First-principles data

According to RPBE//rev-vdW-DF2, the elementary step cyclo[CH(SiH3)CHCHCHCH]* → (Cp)* + SiH3* on Mo/Si-terminated (110) tetragonal MoSi2 (remark: the barrier may be far too high, as the path may not begin at the reactant's lowest pose) has an E_TS − E_IS, with the adsorbed reactant as initial state of 1.11 eV and a transition-state energy relative to the gas-phase reactant of 0.38 eV.
At the rev-vdW-DF2 level, the reaction Mo((CH3)3CN)(N(CH3)2)2* → Mo((CH3)3CN)(N(CH3)2)* + N(CH3)2* on Mo/N-terminated β-Mo2N(001) (remark: this method missed its lab check; the program warned about an electronic state; only an estimate, as no saddle converged) shows an E_TS − E_IS, with the adsorbed reactant as initial state of 0.44 eV.
According to optB88-vdW//rev-vdW-DF2, the reaction chd* → cyclo[CH2CHCHCHCHCH]* + H* on Ir(111) precovered with 1.9 (MeCp) per nm² (1.61 nm² cell, chd: 1,3-cyclohexadiene) (remark: the same calculation in rev-vdW-DF2 missed its lab check on clean surfaces' barriers) has an E_TS − E_IS, with the adsorbed reactant as initial state of 0.75 eV.
At the rev-vdW-DF2 level, the reaction Co(CH3CH(CH3)NCHCHNC(CH3)CH3)(iPr-dad)* → Co(iPr-dad)* + CH3CH(CH3)NCHCHNC(CH3)CH3* on Al/Co-terminated CoAl(110) (iPr-dad: 1,4-diisopropyl-1,4-diazabutadiene) (remark: this method missed its lab check; the program warned about an electronic state; the barrier may be far too high, as the path may not begin at the reactant's lowest pose) shows an E_TS − E_IS, with the adsorbed reactant as initial state of 1.08 eV.
At the RPBE//rev-vdW-DF2 level, Ru(CH2CHCH2)2* → Ru(CH2CHCH2)* + CH2CHCH2* on Ru(0001) (remark: close to its periodic image, so may depend on the cell's size) shows an E_TS − E_IS, with the adsorbed reactant as initial state of 0.38 eV.
At the r2SCAN+rVV10//rev-vdW-DF2 level, the formation of SiH2I* and H* from adsorbed SiH3I on (010)-oriented ScSi with Sc/Si surface termination (Miller indices for c < a < b) (remark: the same calculation in rev-vdW-DF2 missed its lab check; a pose with a barely broken bond is lower; the path may rise further; the barrier may be far too high, as the path may not begin at the reactant's lowest pose; it probably has a faster way to split; only an estimate, as no saddle converged) shows an E_TS − E_IS, with the adsorbed reactant as initial state of 1.24 eV.
At the RPBE//rev-vdW-DF2 level, the reaction C2H2* → 2 CH* on Si/Ti-terminated C54-TiSi2(131) (axes a < b < c) shows an E_TS − E_IS, with the adsorbed reactant as initial state of 1.25 eV and a transition-state energy relative to the gas-phase reactant of -1.00 eV.
According to rev-vdW-DF2, the dissociation of SiH2Br* into SiHBr* and H* on the Si-terminated HfSi(210) surface (lattice parameters b < c < a) (remark: this method missed its lab check) has an E_TS − E_IS, with the adsorbed reactant as initial state of 0.37 eV.
At the optB88-vdW//rev-vdW-DF2 level, the reaction CH3C* → CH3* + C* on Al/Cu-terminated η2-CuAl(001) (axes b < c < a) (remark: the same calculation in rev-vdW-DF2 missed its lab check) shows an E_TS − E_IS, with the adsorbed reactant as initial state of 1.79 eV.
At the rev-vdW-DF2 level, the H-transfer step from adsorbed CH3CH2CH2 to the Pt(111) surface, CH3CH2CH2* → CH3CHCH2* + H* (remark: this method missed its lab check) shows an E_TS − E_IS, with the adsorbed reactant as initial state of 0.57 eV.
According to RPBE//rev-vdW-DF2, the reaction MoO2(acac)2* → MoO(acac)2* + O* on Mo(321) precovered with 5.4 Si per nm² (1.67 nm² cell, acac: acetylacetonate) has an E_TS − E_IS, with the adsorbed reactant as initial state of 0.13 eV and a transition-state energy relative to the gas-phase reactant of -1.10 eV.
According to RPBE//rev-vdW-DF2, the reaction CH3NC(CH2)NCH2* → CH3NC(CH2)N* + CH2* on Al/Cu-terminated θ-CuAl2(101) has an E_TS − E_IS, with the adsorbed reactant as initial state of 1.24 eV.